First-principles data

crystal; symmetry; case; method; remark; result
Mo(N(CH3)2)4 adsorbed on Mo(110) precovered with 3.4 C2H5 per nm²; -; 1.75 nm² surface supercell; r2SCAN+rVV10//rev-vdW-DF2; the same calculation in rev-vdW-DF2 missed its lab check on clean surfaces; adsorption energy, with more negative values meaning stronger binding -2.66 eV
TiN; No. 225; suspended (110)-oriented film, 0.45 nm in thickness,, 3 monolayers, 300 K, transport along [001]; r2SCAN; not checked against measurements; "ballistic conductance per width G/W at -0.2 eV relative to the Fermi level 4.33 G₀/nm; ballistic conductance per width G/W at -0.1 eV relative to the Fermi level 4.58 G₀/nm; ballistic conductance per width G/W at +0.1 eV relative to the Fermi level 4.98 G₀/nm; ballistic conductance per width G/W at +0.2 eV relative to the Fermi level 4.89 G₀/nm"